Crystal, Symmetry, System, Functional, Remark, Result
reaction SiN(CH3)2* → N(CH3)2* + Si* on Si-terminated tetragonal WSi2(112), -, -, r²SCAN+rVV10//rev-vdW-DF2, not checked against measurements, "surface reaction energy ΔE, each adsorbate in its own cell -0.46 eV"
"hydroxylated α-cristobalite SiO2(101) (4.9 OH/nm², single silanols)", -, "etch step (*O)3SiH + HF(g) + H2O(g) → (*O)3SiF + H2(g) + H2O(g) (HF replacing H, with H2O as the proton's relay), 1.63 nm² cell", HSE06-D3(BJ)//r²SCAN+rVV10, not checked against measurements, "energy of co-adsorption of both molecules prior to reaction (exothermic negative) -1.29 eV; ΔE (separated reactants → separated products) -1.31 eV; reaction energy ΔE_r (free reactants to adsorbed products, desorption excluded) -2.06 eV; energy to remove the two co-adsorbed product molecules to the gas phase 0.74 eV"
CoCp(CO) adsorbed on Al/Co-terminated CoAl(110), -, -, r²SCAN+rVV10//rev-vdW-DF2, the same calculation in rev-vdW-DF2 missed its lab check; the slab's lower magnetic state isn't used, "formation energy relative to Co(s), CH4(g), H2O(g) and H2(g) 6.50 eV"
the gas-phase dissociative ionization e⁻ + Ir(EtCp)(C2H4)2 → Ir(C2H4)2⁺ + EtCp + 2 e⁻, -, -, ωB97M-V//ωB97X-D3(BJ), not checked against measurements; a ground state's spin is unsure, 0 K thermochemical limit for the reaction 11.37 eV
OH-terminated a-MoO3 (4.1 OH/nm²) as a model for molybdenum native oxide, -, "tricarbonyl(trimethylenemethane)ruthenium adsorbed on a full inhibitor layer of (dimethylamino)trimethylsilane (bound by SiMe3(NMe2) + H* → SiC3H9* + C2H7N; 2.7 per nm²), 1.46 nm² cell, gas at 10 Pa", transition-state theory on HSE06-D3(BJ)//r²SCAN+rVV10, not checked against measurements; one patch of a glass that a learned potential made; with estimated vibrations, "lg θ_eq for molecular adsorption at 250 °C, with no reactions considered -9.5"
beta-Ga2O3, C2/m, "C on O's site, on the O site with 3 Ga neighbours at a mean 1.91 Å, net spin 1 μB at charge +3 and 0 μB at charge +2, in a metastable form at charge +2", r²SCAN + one-dimensional multiphonon theory with HSE06 coupling, "it has rearranged away from the named sites; one charge is never the lowest (negative U); a lower electronic state was found; near or past the s-wave limit, so it only shows fast capture; such values missed their lab check badly, and real capture can be far faster", direct MPE electron capture cross section at 300 K (initial charge +3) 9.9e-13 cm²
InGaZnO4, P2/m, "Si on Ga's site next to a vacancy of Ga, Ga and Zn ordered in rows, charge -1, spin 1/2, about C1 symmetry, nucleus: O with 1 Ga at 1.89 Å and 1 Zn at 2.00 Å, with the most spin", r²SCAN on HSE06 geometries, this charge is never the stable one, ¹⁷O quadrupole coupling constant -10.3 MHz; net unpaired spin inside the atomic Voronoi polyhedron 0.658 electrons
pristine Ru(0001), -, "reaction C5HF6O2* + H2 → Hhfac + H* at a full inhibitor layer of hexafluoroacetylacetone (enol) (bound by Hhfac → C5HO2F6* + ½ H2; 2.5 per nm²), 1.57 nm² cell", rev-vdW-DF2//r²SCAN+rVV10, r2SCAN+rVV10 missed its lab check on layers' densities and losses, "ΔE‡ relative to the separated reactants 0.25 eV; reaction energy to the adsorbed products, relative to the separated reactants -0.53 eV; ΔE_rxn (separated reactants → separated products) 1.10 eV; product desorption energy 1.63 eV"
zinc-blende SiGe, F-43m, "Ag on Si's site, an ordered alloy, in its lowest form at each charge", DD-r²SCAN, the spin is unsure; not checked against measurements, "V_rel (q = 0) 7.1 Å3; slope of the defect formation energy versus biaxial strain in the (001) plane (tensile positive) for charge state 0 -50 meV/%; formation energy change per unit tensile strain under [110] uniaxial stress, defect charge 0 -24 meV/%"
Ru(acac)3 adsorbed on Al-terminated RuAl(100) precovered with 1.2 acac per nm², -, "1.61 nm² cell, acac: acetylacetonate", optB88-vdW//rev-vdW-DF2, the same calculation in rev-vdW-DF2 missed its lab check on clean surfaces, binding energy to the surface (negative if bound) -4.30 eV; adsorption energy difference from the bare surface (positive if weaker) -0.45 eV
rutile TiO2, P42/mnm, "H_i-H_i, charge +1, spin 1/2, about C1 symmetry, nucleus: Ti with 6 O at 1.87 to 2.03 Å, 2.87 Å from the atom with the most spin", hybrid DFT (HSE06), this charge is never the stable one, net unpaired spin inside the atomic Voronoi polyhedron 0.072 electrons; s-orbital spin population in the atom's PAW sphere 0.001 electrons; d-orbital spin population in the atom's PAW sphere 0.072 electrons
"on Ir(111), the step Ir(cyclo-CCHCHCHCH)(C2H4)2(a) → Ir(C2H4)2(a) + cyclo-CCHCHCHCH(a)", -, -, optB88-vdW//rev-vdW-DF2, the same calculation in rev-vdW-DF2 missed its lab check; the saddle has no imaginary mode on a rigid slab; the saddle is mainly another motion than the bond's breaking, E_a from the adsorbed reactant 0.73 eV
H–Si(111) (one Si–H bond per top-layer atom), -, "surface Si atom (bonded to 2 Si, and to 2 O and Ru of the adsorbate; 0.1 Å above the adsorbate-free surface's top heavy atom; one of 2 alike) beside reacted RuO4 (split into Ru (on Si), 2 × OH (with H from the slab, on Si) and 2 × O (on Si)), coverage 0.87 per nm²", r²SCAN on r²SCAN+rVV10 geometries, other products may be lower, "ground-state Bader charge of Si 1.01 e; Si Bader charge (core-hole state, incl. hole charge) 0.57 e"
freestanding (-111)-oriented monoclinic HfO2 (P21/c) thin film with a thickness of 6 cation layers, -, "bare, doped with 1 Mg for Hf and 1 O vacancy per 44 Å² cell, dopants in the middle layers", one-shot HSE06 on r²SCAN+rVV10 orbitals and geometries, not checked against measurements, solution energy (taking up rock-salt MgO and giving off monoclinic HfO2) 1.939 eV per Mg
"AlH3(NMe3) adsorbed on bare CoSi2(111), ending in a Si-Co-Si trilayer", -, "coverage 0.91 per nm², reacted: split into AlC3H11N (on Co and Si) and H (on Co), 1 Al-H bond opened", r²SCAN+rVV10, not checked against measurements; other products may be lower, reactive adsorption energy from the gas (negative if exothermic) -2.94 eV
gas-phase dissociative electron attachment e⁻ + tBuCHO → (CH3)2CCHO⁻ + CH3, -, "parent molecule: 2,2-dimethylpropanal", PBE0-D3(BJ)//ωB97X-D3(BJ), not checked against measurements, 0 K thermochemical limit for the reaction 1.66 eV
the aqueous oxidation of the Ge-Si bond of Ge(OSiH3)2(SiH3)-SiH3 (a cluster model of SiGe under its native oxide) by HO2⁻, -, "3 further explicit waters, etchant at 1 mol/L, multistep oxidation", ωB97M-V/SMD//B3LYP-D4, this method missed its lab check, "free energy of the pre-reaction complex with respect to the isolated reactants at 25 °C 16.4 kJ/mol; first transition-state free energy referenced to the reactants at infinite separation (silicon–oxygen bond formation, 25 °C) 18.8 kJ/mol; ΔG for forming the first intermediate from the separated reactants at 25 °C, prior to bond cleavage -19.4 kJ/mol; free-energy change at 25 °C from the separated reactants to the second intermediate (in which the bond is broken and the site left vacant) -30.8 kJ/mol; Gibbs energy of the third transition state relative to the separated reactants (Ge-O forms, O-O breaks and H transfer, 25 °C) 7.3 kJ/mol; G_rel of the product complex (25 °C, reference: infinitely separated reactants) -465.7 kJ/mol"
cassiterite (SnO2), -, C_i defect, DD-RSH-CAM, this charge state isn't settled, "d_min(C–O), q = +4 1.27 Å; d_min(C–O), q = +2 1.41 Å"
gas-phase reaction SiCl3(NHEt) → SiCl3(NH2) + C2H4, -, -, ωB97M(2)//PBE0-D3(BJ), not checked against measurements, one-step enthalpy of the transition state relative to the reactants at 298 K 311.2 kJ/mol
wurtzite AlN with Gd on 41.7% of the cation sites, -, "stress-free, one quasi-random Al28Gd20N48 cell, lowest unconstrained path found for polarization reversal in 48 formula units", DFT (r2SCAN), not checked against measurements, switching barrier E_b 28.3 meV per formula unit
the reaction SiHCl2* → SiCl2* + H* on Mo(110), -, -, optB88-vdW//rev-vdW-DF2, the same calculation in rev-vdW-DF2 missed its lab check; further bonds break past the saddle, E_a from the adsorbed reactant 0.14 eV
amorphous HfO2 with 6.7 OH/nm², -, "reaction OH* + BuPO3H2 → O2P(OH)Bu* + H2O (BuPO3H2 = butylphosphonic acid), 1.19 nm² cell, gas at 10 Pa", transition-state theory on optB88-vdW//r²SCAN+rVV10, r2SCAN+rVV10 missed its lab check on sticking probabilities; a higher saddle may lie on the way; a lower path may exist; one patch of a glass that a learned potential made; with estimated vibrations, "Arrhenius activation energy E_a with the adsorbed state as initial state, T = 250 °C 0.15 eV; decadic logarithm of the rate coefficient in s⁻¹ for reaction out of the adsorbed state at 250 °C 11.2; log10 of the reverse rate constant in s⁻¹ at 250 °C 11.7; log10 of the reaction probability per impingement at T = 250 °C 0.0"
Mg-Zr co-doped wurtzite AlN with 16.7% Mg and 16.7% Zr on the cation sites, -, "(0001) film at -1% biaxial strain, one quasi-random Al32Mg8Zr8N48 cell, single domain", r²SCAN+rVV10, not checked against measurements, "piezoelectric modulus e33 2.07 C/m2; piezoelectric modulus e31 -0.73 C/m2; piezoelectric modulus e15 -0.39 C/m2; e31,f piezoelectric coefficient of a substrate-clamped film -1.71 C/m2"
clean TiN(100) surface, -, "F atom (bonded to Ti of the surface; one of 4 alike) of reacted SF6 (split into F2S (with no bond to the surface) and 4 × F (on Ti)), coverage 0.86 per nm²", r²SCAN ΔSCF on r²SCAN+rVV10 geometries, "its lab check passed, but had no case like this; other products may be lower", binding energy E_b of the fluorine 1s level with respect to the Fermi energy after calibration to one experimental line 683.74 eV